| formula | case | method | remark | result |
|---|---|---|---|---|
| reaction MoF6* + Si* → MoF5* + SiF* on Si-terminated hexagonal MoSi2(10-11) | - | optB88-vdW//rev-vdW-DF2 | this method puts whole depositions too far uphill; the surface itself rearranges | reaction energy at infinite separation of the adsorbed species -0.87 eV |
| clean (110) facet of W | reaction Ta(NMe2)5 → Ta(NMe2)4* + NMe2* (Ta(NMe2)5 = pentakis(dimethylamido)tantalum) at a full inhibitor layer of acetylacetone (enol) (bound by Hacac → C5H7O2* + ½ H2; 2.7 per nm²), less one molecule per cell,, 1.48 nm² cell | r2SCAN+rVV10 | not checked against measurements; a product has no bond to the surface, and might desorb | energy change of reaction from isolated reactants to adsorbed products -0.95 eV |
| the reaction Ti(N(CH3)2)3(NH3)(Cp)* → Ti(HN(CH3)2)(N(CH3)2)2(NH2)(Cp)* on N/Ti-terminated TiN(100) | - | rev-vdW-DF2 | this method puts whole depositions too far uphill | reaction energy at infinite separation of the adsorbed species 0.25 eV |
| amorphous HfO2 film surface with an areal OH density of 6.7/nm² | reaction Ru(tmm)(CO)3 → Ru(tmm)(CO)2* + CO (Ru(tmm)(CO)3 = tricarbonyl(trimethylenemethane)ruthenium) at a full inhibitor layer of bis(dimethylamino)dimethylsilane (bound by SiMe2(NMe2)2 + H* → SiC4H12N* + C2H7N; 1.7 per nm²), less one molecule per cell,, 1.19 nm² cell | optB88-vdW//r2SCAN+rVV10 | not checked against measurements; one patch of a glass that a learned potential made | energy change of reaction from isolated reactants to adsorbed products -0.19 eV; reaction energy including product desorption, relative to the separated reactants 0.33 eV |
| bare Ru(0001) | reaction [C4H9S]* + Ru(tmm)(CO)3 → [C4H9S]Ru(tmm)(CO)2* + CO (Ru(tmm)(CO)3 = tricarbonyl(trimethylenemethane)ruthenium) at a full inhibitor layer of butanethiol (bound by BuSH → C4H9S* + ½ H2; 5.7 per nm²), less one molecule per cell,, 1.57 nm² cell | optB88-vdW//r2SCAN+rVV10 | not checked against measurements; other bonds change too | reaction energy including product desorption, relative to the separated reactants 0.38 eV |
| the reaction SiF2N(CH3)2* → SiFN(CH3)2* + F* on Si-terminated C49-TiSi2(021) (axes a < c < b) | - | optB88-vdW//rev-vdW-DF2 | not checked against measurements | reaction energy at infinite separation of the adsorbed species 0.15 eV |
| amorphous Si3N4 with 4.3 NH2 and 4.3 NH per nm² | reaction MoOF4 → MoOF3* + F* at a full inhibitor layer of acetic acid (bound by AcOH + NH2* → C2H3O2* + NH3; 4.3 per nm²), less one molecule per cell,, 1.16 nm² cell | r2SCAN+rVV10 | not checked against measurements; its edge-sharing tetrahedra may be unusually reactive; one patch of a glass that a learned potential made; other bonds change too; the slab has a lower form | energy change of reaction from isolated reactants to adsorbed products -1.61 eV |
| surface step CH3C(O)CC(CH3)O* + O* → CH3C(O)CC(CH2)O* + OH* on the (211) face of iridium | - | RPBE//rev-vdW-DF2 | not checked against measurements | reaction energy at infinite separation of the adsorbed species 0.89 eV |
| CHNC* → CH* + CN* on Rh(111) | - | optB88-vdW//rev-vdW-DF2 | not checked against measurements | reaction energy at infinite separation of the adsorbed species -0.71 eV |
| dissociation of adsorbed Ta(HI)(NH) to adsorbed Ta(NH) and HI on N-terminated ε-TaN(10-11) | - | r2SCAN+rVV10//rev-vdW-DF2 | this method puts whole depositions too far uphill | reaction energy at infinite separation of the adsorbed species -0.20 eV |
| the reaction CH2OH* → HCHO* + H* on Al/Rh-terminated RhAl(110) | - | optB88-vdW//rev-vdW-DF2 | not checked against measurements | reaction energy at infinite separation of the adsorbed species -0.36 eV |
| amorphous SiO2 film surface with an areal OH density of 4.1/nm² | reaction O-H* + MoCl5 → O-MoCl4* + HCl at a full inhibitor layer of methanesulfonic acid (bound by MeSO3H + OH* → CH3SO3* + H2O; 3.4 per nm²), less one molecule per cell,, 1.45 nm² cell | optB88-vdW//r2SCAN+rVV10 | not checked against measurements; one patch of a glass that a learned potential made; the separated products may be too high; the slab has a lower form | reaction energy including product desorption, relative to the separated reactants 0.17 eV |
| reaction Mo((CH3)3CN)2* + O* → Mo(CH3C(CH2)(CH3)N)((CH3)3CN)* + OH* on Mo(110) | - | optB88-vdW//rev-vdW-DF2 | this method puts whole depositions too far uphill; a ligand is bound by another atom than usual | reaction energy at infinite separation of the adsorbed species 0.50 eV |
| clean GaAs(001) with the c(4×4)β reconstruction | reaction Zn(CH3)2(g) → ZnCH3* + CH3* (dissociative adsorption) at the two atoms of one dimer (bare As and bare As), the dimer is the middle one of its block, 1.28 nm² cell | HSE06-D3(BJ)//r2SCAN+rVV10 | not checked against measurements; other bonds change too | E_rxn (product vs. separated reactants) -1.37 eV |
| the reaction Al(C2H5)2Br* → Al(C2H5)2* + Br* on Al/Sc-terminated Al3Sc(111) | - | RPBE//rev-vdW-DF2 | this method puts whole depositions too far uphill | reaction energy at infinite separation of the adsorbed species -0.19 eV |
| reaction Ti(CH3C(CH2)CH3)CpCl2* → TiCpCl2* + CH3C(CH2)CH3* on Al-terminated γ-TiAl(110) | - | optB88-vdW//rev-vdW-DF2 | this method puts whole depositions too far uphill | reaction energy at infinite separation of the adsorbed species -0.95 eV |
| AlH(CH3)Br* → AlH(CH3)* + Br* on the Al-terminated Al3Ta(110) surface | - | r2SCAN+rVV10//rev-vdW-DF2 | this method puts whole depositions too far uphill | reaction energy at infinite separation of the adsorbed species 0.44 eV |
| amorphous Al2O3 film surface with an areal OH density of 7.2/nm² | reaction SiH3(nBu) → SiH2(nBu)* + H* (SiH3(nBu) = butylsilane), 1.11 nm² cell | rev-vdW-DF2//r2SCAN+rVV10 | not checked against measurements; one patch of a glass that a learned potential made; the product is barely a minimum; the slab has a lower form | energy change of reaction from isolated reactants to adsorbed products 0.22 eV |
| low-k organosilicate glass (SiCOH) with a 1:3 CH3:Si ratio (Si30C10O55H30 supercell) | reaction Si-CH3 + HF → Si-F + CH4 of one molecule with one Si-CH3 bond, at one 1.83 Å bond picked as typical, with the attacked Si bonded to 3 O and 1 C, and the leaving C to 3 H and 1 Si at angles of 110°, 111° and 112° to the bond | PBE0-D3(BJ) on r2SCAN+rVV10 geometries | the same calculation in r2SCAN+rVV10 missed its lab check on reaction energies; the glass is a bond-switching model | overall reaction energy from the separated molecule and glass to the reacted glass and gaseous by-product (negative if exothermic) -1.37 eV |
| the reaction Ir(CH3C(O)CHC(CH2)O)(CO)2* → Ir(CO)2* + CH3C(O)CHC(CH2)O* on Si-terminated IrSi(011) (axes b < a < c) | - | RPBE//rev-vdW-DF2 | this method puts whole depositions too far uphill; a bond is so stretched that an adsorbate may be little more than its pieces | reaction energy at infinite separation of the adsorbed species -0.84 eV |
| the reaction CH3CH(CH3)NCHCHNC(CH3)CH3* → CH3CH(CH3)NCHCHNC(CH2)CH3* + H* on Al/Co-terminated CoAl(110) | - | optB88-vdW//rev-vdW-DF2 | not checked against measurements | reaction energy at infinite separation of the adsorbed species -0.60 eV |
| clean (111) facet of Cu | reaction Ru(tmm)(CO)3 → Ru(tmm)(CO)2* + CO* (Ru(tmm)(CO)3 = tricarbonyl(trimethylenemethane)ruthenium) at a full inhibitor layer of methanethiol (bound by MeSH → CH3S* + ½ H2; 6.1 per nm²), less one molecule per cell,, 1.48 nm² cell | rev-vdW-DF2//r2SCAN+rVV10 | not checked against measurements; a spectator ligand has slipped on or left its metal; the inhibitors move aside, over an unknown barrier | energy change of reaction from isolated reactants to adsorbed products 1.03 eV |
| formation of MoCl3* and NH3* from Mo(NH3)Cl3* on the Mo/N-terminated (001) facet of β-phase Mo2N | - | optB88-vdW//rev-vdW-DF2 | this method puts whole depositions too far uphill; the program warned about an electronic state | reaction energy at infinite separation of the adsorbed species 0.12 eV |